crystal & symmetry & case & theory & remark & result \\
\hline
ferroelectric orthorhombic HfO₂ & - & yttrium incorporated on the hafnium sublattice paired with yttrium incorporated on the hafnium sublattice, minimum-energy configuration at every charge state & r²SCAN & not checked against measurements & lowest principal value of the elastic dipole (positive if it expands the crystal) (charge 0) 18.7 eV; middle principal value of the elastic dipole (positive if it expands the crystal) (charge 0) 28.4 eV; highest principal value of the elastic dipole (positive if it expands the crystal) (charge 0) 31.3 eV \\
the reaction Si2H6* → SiH3SiH2* + H* on Si-terminated tetragonal WSi2(112) precovered with 4.0 N(CH3)2 per nm² & - & 1.24 nm² cell & harmonic transition-state theory on r2SCAN+rVV10//rev-vdW-DF2 & the same calculation in rev-vdW-DF2 missed its lab check on clean surfaces' barriers & log10 of the forward rate constant in s⁻¹ (200 °C) 5.3; log10 of the forward rate constant in s⁻¹ (300 °C) 6.3; log10 of the forward rate constant in s⁻¹ (400 °C) 7.1; log10 of the backward rate constant in s⁻¹ (300 °C, per site at unit coverages) 0.9; log10 of the reaction probability per collision from the gas (300 °C, if the layer doesn't block it) -6.2 \\
clean hexagonal La₂O₃(0001) & - & O atom (bonded to H and C, and to La of the surface; donating an H bond to O) of intact adsorbed MeOH, 0.83 nm⁻² coverage & HSE06 ΔSCF on r2SCAN+rVV10 geometries & not checked against measurements; at best metastable, as a reacted form is lower; a little less sure, as it converged slowly & core-level O 1s binding-energy shift (relative to O bonded to H and C in gaseous MeOH) -2.02 eV \\
gaseous SiH3(iPr) & - & name: isopropylsilane & binary-encounter-Bethe (BEB) theory on G0W0 levels//ωB97X-D3(BJ) & this method missed its lab check & peak total electron-impact ionization cross section 13.4 Å² \\
bare InP(110) slab & - & etch step *In + *PH2 + HF(g) → *In-F + PH3(g) (HF turning PH2 into PH3; once the site has reacted with 2 HF), 1.47 nm² surface cell & HSE06-D3(BJ)//r2SCAN+rVV10 & not checked against measurements & adsorption energy before reaction (negative if bound) -0.64 eV; reaction energy (from the separated reactants to the separated products) 0.72 eV; reaction energy (from the separated reactants to the adsorbed products, before desorption) -0.61 eV \\
amorphous In-Zn oxide (In:Zn = 1:3) & - & O atom (bonded to 1 In and 3 Zn; 3.21 Å from the defect) at interstitial H (charge -1; as a hydroxyl; nearest metals Zn at 2.3 Å, Zn at 2.5 Å, Zn at 2.7 Å, In at 2.7 Å and In at 2.7 Å) & HSE06 on r2SCAN geometries & such values missed their lab check; a learned potential made the glass; it may ionize in a larger cell; metals trap two of the electrons, and in HSE06 such forms are almost never as stable as charge +1 & quadrupole coupling C_Q of ¹⁷O -3.11 MHz \\
Al(N(CH₃)₂)Cl₂ fragment on the aluminum-terminated Ni₂Al₃(101̄1) surface & - & - & optB88-vdW//rev-vdW-DF2 & the same calculation in rev-vdW-DF2 missed its lab check & adsorption energy (negative if bound) -2.99 eV; formation energy (against Al(s), CH4(g), NH3(g), HCl(g) and H2(g)) -3.83 eV \\
(2×1)-reconstructed Si(100) surface with one Si–OH and one Si–H per dimer, all Si–OH on the same side of the row & - & C atom (bonded to 2 H, N and C; one of 4 alike) of intact adsorbed Hf(NEtMe)4, 0.42 nm⁻² coverage & r2SCAN on r2SCAN+rVV10 geometries & the surface is metastable, as it has a lower form; at best metastable, as a reacted form is lower & Bader charge of C (ground state) 0.39 e; Bader charge of C (with the core hole, counting its charge) -0.73 e; adsorbate's gain of Bader electrons with the core hole (which overstates the charge transfer) 0.09; range of the initial-state C 1s shifts over the like atoms (highest less lowest) 0.25 eV \\
amorphous In-Ga-Zn oxide (In:Ga:Zn = 3:1:1) & - & O atom (bonded to 2 In and 1 Ga; 3.47 Å from the defect) at interstitial H (charge +1; as a hydroxyl; nearest metals In at 2.3 Å, In at 2.6 Å, In at 2.7 Å, In at 2.9 Å and In at 3.3 Å) & r²SCAN & such values missed their lab check; a learned potential made the glass; includes a lasting rearrangement of the glass & quadrupole coupling C_Q of ¹⁷O 4.92 MHz; field-gradient asymmetry η 0.16 \\
vacuum-separated Hf₀.₅Zr₀.₅O₂ (110) slab containing 6 cation planes and constructed from the tetragonal structure (space group P42/nmc) & - & orientation given in the axes of a 3.6 × 3.6 × 5.2 Å cell, Hf planes alternating with Zr planes, 3 H₂O per surface, in-plane cell area 26 Å² & r2SCAN+rVV10 & not checked against measurements; the bare film is only metastable; some molecules are loosely bound and turn easily; sensitive to the arrangement of H & change in ionisation energy from the bare film (from the bulk band edge, mean of both faces) -1.96 eV \\
reaction TiF4* → TiF3* + F* on Al-terminated γ-TiAl(110) precovered with 17.5 Al per nm² & - & surface cell area 1.37 nm² & r2SCAN+rVV10//rev-vdW-DF2 & the same calculation in rev-vdW-DF2 missed its lab check on clean surfaces' barriers; the saddle has no imaginary mode on a rigid slab; the slab's lower magnetic state isn't used & activation barrier from the adsorbed reactant 0.92 eV; energy of the transition state relative to the gas-phase reactant -1.16 eV; energy of the transition state less that on the clean surface, both relative to the gas 0.49 eV \\
gas-phase protolysis Ir(CH2CHCHCH2)Cp + N2H4 → Ir(CH2CHCHCH2)(NH2NH) + CpH & - & - & ωB97M-V//ωB97X-D3(BJ) & this method missed its lab check on transition metals' reaction enthalpies & reaction enthalpy at 298 K 155.1 kJ/mol; Gibbs energy of reaction at 100 °C and 1 bar 147.7 kJ/mol; Gibbs energy of reaction at 200 °C and 1 bar 145.4 kJ/mol; Gibbs energy of reaction at 300 °C and 1 bar 143.0 kJ/mol; Gibbs energy of reaction at 400 °C and 1 bar 140.7 kJ/mol \\
hydroxylated ZrO₂(1̄11) of the monoclinic phase, with 4.5 bridging OH groups per nm² & - & reaction O-Ti(OiPr)3* + H2O → O-Ti(OH)(OiPr)2* + iPrOH (co-reactant's ligand exchange; following O-H* + Ti(OiPr)4 → O-Ti(OiPr)3* + iPrOH; the grafted Ti is bonded to two O of the surface), 1.33 nm² supercell & rev-vdW-DF2//r2SCAN+rVV10 & r2SCAN+rVV10 missed its lab check on barriers & activation barrier (from the adsorbed state) 0.80 eV; transition-state energy (relative to the separated reactants) 0.25 eV; reverse barrier (from the adsorbed products) 0.05 eV; overall barrier (largest rise from any state to a later one, desorption included) 0.84 eV \\
4H-SiC & P63mc & interstitial Co, 4H polytype, charge +1, 2 unpaired electrons & PBEsol & - & on-site force constant of Co (softest direction) 8.3 eV/Å²; on-site force constant of Co (intermediate direction) 18.3 eV/Å²; on-site force constant of Co (stiffest direction) 18.3 eV/Å² \\
P6₃mc phase of GaN with 1.39% of its nitrogen atoms replaced by tin (6.1×10²⁰ cm⁻³) & - & non-SOC calculation, ordered array of neutral impurities, host at its undoped r2SCAN lattice constants & LAK on r2SCAN geometries & not checked against measurements & calculated mean energy of the majority-spin Sn p level in the gap (above the valence band edge) 1.23 eV; calculated bottom of the majority-spin Sn p level in the gap (above the valence band edge) 1.14 eV; calculated top of the majority-spin Sn p level in the gap (above the valence band edge) 1.29 eV; filling of the majority-spin Sn p level in the gap 100 %; share on Sn of the majority-spin Sn p level in the gap 34 % \\
the reaction AlH2(N(CH3)2)* → AlH(N(CH3)2)* + H* on Al-terminated NiAl(100) & - & - & optB88-vdW//rev-vdW-DF2 & the same calculation in rev-vdW-DF2 missed its lab check & activation barrier from the adsorbed reactant 0.40 eV; energy of the transition state relative to the gas-phase reactant -2.67 eV \\